First-principles data

- Pt5Al (10-10) surface (space group P-62m), 16.6 Å thick film: PBEsol DOS near E_F (about ±0.2 eV) 1.064 states/eV per atom
- LuNiAl2 (001) surface (space group Cmcm), 6.8 Å thick film: r2SCAN+rVV10 work function φ 4.05 eV
- GaNbO4 (space group Pnc2), (110) surface, 8.5 Å film: PBEsol surface energy γ 1.18 J/m2
- ordered W1.5Mo1.5Al (space group Pmm2), Hf_W (site 1 of 2), on 1 of 12 sublattice sites: BEEF-vdW (remark: doubtful: it includes the strain energy of another functional's geometry) substitutional energy -0.13 eV
- BaZn2Si2 (space group I4/mmm): HISS+SOC computed bandgap energy 0.00 eV
- Pb3Sn2SeTe4 (space group I4/mmm), (100) surface, 6.7 Å film: PBEsol work function φ 4.24 eV
- Nb2PdSi2 (100) surface (space group P4/mbm), 15.9 Å thick film: HSE06 computed bandgap energy 0.00 eV
- Nb3WS8 (space group Cm), Sc_Nb (site 2 of 3), on 1 of 9 sublattice sites: r2SCAN+rVV10 DOS near E_F (about ±0.4 eV) 0.487 states/eV per atom
- Mg3Pd (11-20) surface (space group P6_3/mmc), 11.5 Å thick film: HSE06 computed bandgap energy 0.00 eV
- KFeSSe (space group P2), Va_K⁰ (site 1 of 2), 48 atoms per supercell: MN15 largest local spin magnetic moment μ_spin 3.563 Bohr magnetons
- ordered Ba0.5Sr0.5 (space group P6_3/mmc), N_i⁰, 36 atoms per supercell: HSE06 DOS near E_F (about ±0.4 eV) 1.182 states/eV per atom
- In3P2Sb (space group Cm), Cd_In (site 6 of 6), on 1 of 18 sublattice sites: rMS-RPBEl (remark: doubtful: it includes the strain energy of another functional's geometry) substitutional energy 0.49 eV